DFT results

Formula; Space group; Case; expt.; Functional; Calculated E_gap [eV]
thortveitite-type Sc2Ge2O7; C2/m; -; -; evGW0@PBEsol; 6.88
rhombohedral YCuZn4 intermetallic; R3m, rhombohedral; -; -; HSE06 hybrid DFT; 0.00
TaNbWMn; Imm2; -; -; HSE06 hybrid DFT; 0.00
triclinic Pd6Cu2AgZn3 intermetallic; P-1, triclinic; -; -; PBEsol+DMFT; 0.00
rhombohedral Pb3SnS4 (lead tin sulfide); R-3m, rhombohedral; -; -; HSE06 hybrid DFT; 0.52
tetragonal Be2 P4 Si1 Sn1; I-4, tetragonal; +3% equibiaxial strain in (001); -; HSE06 hybrid DFT; 1.75
Zn6S2TeSe3; P1; -; -; DD-RSH-CAM; 2.95
Ge3C; P3m1; -; -; HSE06 hybrid DFT; 0.00
rhombohedral As1 Cl6 K2 Tl1; R3, rhombohedral; -; -; DFT (PBEsol); 2.04
Ga4BP5; I-4; on the lattice of Ga4BAs5; -; AM05; 1.40
orthorhombic Br1 Cl1 Ge1; Pnma, orthorhombic; -; -; PBE0-1/3; 4.83
monoclinic PtNiSe4 (platinum nickel selenide); C2/m, monoclinic; -; -; HISS+SOC; 0.00
PbHg4Se2Te3; R3m; -; -; LAK; 0.00
cubic ZrRuSe (zirconium ruthenium selenide); F-43m, cubic; in the ZrRuTe lattice; -; SCAN+rVV10; 0.00
tetragonal AlN (aluminum nitride); P42/mnm, tetragonal; -2% equibiaxial strain in (110); unstrained AlN (phase not stated): band gap = 6.28 eV (5 K, direct, optical absorption); r2SCAN meta-GGA; 4.70
orthorhombic Cd3 Mg1 Se1 Te3; Pmm2, orthorhombic; [010] axis strained uniaxially by -1%; -; PBE0-1/3; 2.89
Cs2Au2ZnHgTe4; C222; -; -; evGW0@PBEsol; 1.91
trigonal Na2YScS4 (sodium yttrium scandium sulfide); P-3m1, trigonal; -; -; HSE03; 2.71
orthorhombic Al2 S1 Te2; Imm2, orthorhombic; -; -; GW (G0W0@HSE06); 3.63
Pb2ZnSSe2; P3m1; -; -; r2SCAN+rVV10+SOC; 0.43
tetragonal Cl4 N1 Re1; I4, tetragonal; -; -; HSE06 hybrid DFT; 1.90
NaSr2LaSe4; P2/m; -1% biaxial strain in the (001) plane; -; HSE06 hybrid DFT; 2.23
tetragonal Mn2PtGe (manganese platinum germanide); P4/mmm, tetragonal; -; -; SCAN; 0.00
Y2ScInN4; Cmmm; -; -; DD-RSH-CAM; 2.07